{"formula": "half-Heusler LiZnAs", "sg": "F-43m", "case": "at 6 GPa", "xc": "PBEsol+D3(BJ)", "cell volume per atom [Å³/atom]": 15}
{"formula": "tetragonal Ti4Ag", "sg": "#139", "xc": "EAM (force field)", "lowest zone-center optical phonon frequency (negative if imaginary) [cm^-1]": 82.58}
{"formula": "LaIr3Pt2", "sg": "P6/mmm", "case": "on the lattice of LaIr3Ni2", "xc": "MS-PBEl", "electronic DOS in a window of about ±0.2 eV centered on the Fermi energy [states/eV per atom]": 0.680}
{"formula": "tetragonal Cs2ThBr5I", "sg": "#107", "case": "uniaxially strained by +1.6% along [100], zero transverse strain", "xc": "PBE0", "remark": "without LO-TO splitting", "highest-frequency Γ mode without LO–TO splitting [cm^-1]": 186}